First-principles data

We ran r²SCAN on tetragonal Hg$_2$SSe [No. 115] ([001] axis strained uniaxially by +0.5%) (remark: without LO-TO splitting) and found that its top optical phonon is 224 cm⁻¹.

We ran GGA-PBEsol on tetragonal Hf$_2$Zr$_2$NbN$_5$ [No. 139] (at p = 5 GPa) and found that its density of states within about 0.2 eV of the Fermi level is 0.300 states/eV per atom.

When B2NP [P3m1] is calculated with GGA-PBE, the calculated smallest direct gap is 0.942 eV.

We ran rSCAN on Fe2S3 [R-3c] (remark: doubtful) and found that its density of states within about 0.2 eV of the Fermi level is 0.241 states/eV per atom.

When TaGe2Sb [P3m1] is calculated with r2SCAN+D3(BJ), the density of states within about 0.4 eV of the Fermi level is 0.465 states/eV per atom.

When orthorhombic TaCoCu [No. 74] is calculated with PET-OMat-S (machine-learned potential), the lowest optical phonon at the zone centre (negative if imaginary) is -43.64 cm⁻¹.

We ran GGA-PBE on Mg7ZnO8 [P2/m] (-3% biaxial strain in the (010) plane) (remark: without LO-TO splitting) and found that its top optical phonon is 677 cm⁻¹.

We ran GGA-PBE on trigonal MgCd$_2$Zn$_3$O$_6$ [No. 156] (+1% (0001) biaxial strain) and found that its mean electron mass is 0.13 electron masses.